Simulation summary

Compound	Symmetry	Case	Method	Remark	Result
free pair of neutral beryllium and calcium atoms	-	lowest electronic state found, interaction energy divided by the bare nuclear Coulomb repulsion	scalar-relativistic r2SCAN	not checked against measurements	ratio of the interatomic potential to the unscreened nuclear Coulomb repulsion at 0.3 Å 0.222; ratio of the interatomic potential to the unscreened nuclear Coulomb repulsion at 0.35 Å 0.180; ratio of the interatomic potential to the unscreened nuclear Coulomb repulsion at 0.4 Å 0.148; ratio of the interatomic potential to the unscreened nuclear Coulomb repulsion at 0.45 Å 0.124; ratio of the interatomic potential to the unscreened nuclear Coulomb repulsion at 0.5 Å 0.105; ratio of the interatomic potential to the unscreened nuclear Coulomb repulsion at 0.6 Å 0.0800
R3m InGaZnO4 with Ti substituted for 6.25% of the In atoms (7.7×10²⁰ cm⁻³)	-	layered Ga/Zn ordering, periodically repeated neutral impurities, r2SCAN lattice of the pure host crystal, spin-orbit coupling not included	LAK on r2SCAN geometries	not checked against measurements; the band is ill-defined, so it's taken as rigid; dopant states pin the Fermi level, so the carrier count is an estimate	EF − EC 0.902 eV
gaseous ZnMe(SiMe3)	-	name: methyl(trimethylsilyl)zinc	r2SCAN-D4//ωB97X-D3(BJ)	not checked against measurements	ionization energy without geometry relaxation 7.99 eV; IP_ad 7.48 eV
conversion of surface-bound Al(CH3)3Br and MoO2Br into surface-bound Al(CH3)2Br and MoO2(CH3)Br on Mo(111)	-	-	harmonic transition-state theory on optB88-vdW//rev-vdW-DF2	the same calculation in rev-vdW-DF2 missed its lab check on barriers; close to its periodic image, so may depend on the cell's size; only an estimate, as no saddle converged; further bonds break past the saddle	common logarithm of the rate constant of the forward reaction in s⁻¹ per site, at 200 °C and unit coverages 8.6; common logarithm of the rate constant of the forward reaction in s⁻¹ per site, at 300 °C and unit coverages 9.2; common logarithm of the rate constant of the forward reaction in s⁻¹ per site, at 400 °C and unit coverages 9.7; common logarithm of the rate constant of the back reaction in s⁻¹ per site, at 300 °C and unit coverages -0.5
interstitial O in non-crystalline In-Ga oxide of metal ratio In:Ga = 2:1	-	site hosting a peroxide anion at net defect charge 0, cation–O distances 1.88 Å (Ga) and 2.39 Å (In) for one atom, 1.90 Å (Ga) and 2.23 Å (In) for the other	DD-PBE0	a learned potential made the glass; not checked against measurements, and a related check on crystals missed; one site in one model	(0/2−) thermodynamic transition level below the conduction band edge 1.10 eV; (0/2−) thermodynamic transition level above the valence band edge 1.82 eV
CCO* dissociation to C2* + O* at the (10-11) surface of ruthenium	-	-	rev-vdW-DF2	this method missed its lab check	Ea from the adsorbed reactant 1.48 eV
the reaction Ta(CH3)2* + H* → Ta(CH3)* + CH4* on Al-terminated Al3Ta(110)	-	-	rev-vdW-DF2	-	d(Ta–C) at the transition state for the bond being cleaved 2.38 Å; TS C···H distance (bond formation) 1.43 Å; imaginary frequency of the transition state (magnitude, rigid slab) 963 1/cm; net QTAIM charge on the adsorbate in the transition state -1.20 e; ZPE correction to the forward barrier 0.05 eV
BaSn5	P6/mmm	r2SCAN-optimized geometry	LAK + Boltzmann transport with a constant mean free path	not checked against measurements	three-axis-averaged transverse orbital Δρ/ρ(0) at Bℓ = 100 T nm (ℓ the mean free path) 4.7 %; three-axis-averaged transverse orbital Δρ/ρ(0) at Bℓ = 1000 T nm (ℓ the mean free path) 88 %; orbital Δρ/ρ (B ∥ I, three-axis average, Bℓ = 100 T nm) 2.2 %; orbital Δρ/ρ (B ∥ I, three-axis average, Bℓ = 1000 T nm) 23 %
zinc(II) oxide	-	Si_{Zn} defect, 1×10²⁰ cm⁻³ of defects in the +2 charge state, neglecting phonon-carrier scattering	PBEsol (partly with r2SCAN force constants) + T-matrix and Boltzmann transport	the same calculation in r2SCAN missed its lab check on dopants that give free carriers; the longest shear waves are probably too slow	average phonon-defect scattering rate at 0.5 THz due to the mass difference only 0.0040 ns⁻¹; average phonon-defect scattering rate at 1 THz due to the mass difference only 0.059 ns⁻¹
surface reaction Al(CH3)2* + ScCl3* ⟶ Al(CH3)2Cl* + ScCl2* on the Al/Sc-terminated Al3Sc(111) slab	-	-	rev-vdW-DF2	the saddle is only one stage's, and another may be higher; DFT didn't follow the whole path	d(Sc–Cl) at the transition state for the bond being cleaved 4.14 Å; TS Al···Cl distance (bond formation) 2.21 Å; imaginary frequency of the transition state (magnitude, rigid slab) 40 1/cm; net QTAIM charge on the adsorbate in the transition state -0.43 e; ZPE correction to the forward barrier -0.02 eV
SiO2(101) surface in the α-cristobalite phase with a silanol number of 4.9 OH/nm² (single silanols)	-	etch step (*O)3SiF + CHF3(g) → (*O)2SiF2 + *OCHF2 (CHF3 breaking the Si-O back bond), cell area 1.63 nm²	HSE06-D3(BJ)//r2SCAN+rVV10 with a ωB97M-V cluster correction	r2SCAN+rVV10 missed its lab check on barriers	E_act (adsorbed reactants → TS) 3.00 eV; transition-state energy minus the sum of the isolated reactant energies 2.70 eV; reverse barrier 2.26 eV; overall energy barrier (largest rise from any state to a later one) 3.00 eV
Si0.5Ge0.5(100), with OH on each dimer's Si and H on its Ge, on alternate sides of the row	-	reaction O-H* + SiMe3(NMe2) → O-SiMe3* + HNMe2 (SiMe3(NMe2) = (dimethylamino)trimethylsilane), 1.22 nm² cell	ωB97M-V//r2SCAN+rVV10	r2SCAN+rVV10 missed its lab check on barriers; one random arrangement of the alloy	surface reaction barrier starting from the adsorbed state 0.46 eV; transition-state level, with the zero of energy at the separated reactants -0.37 eV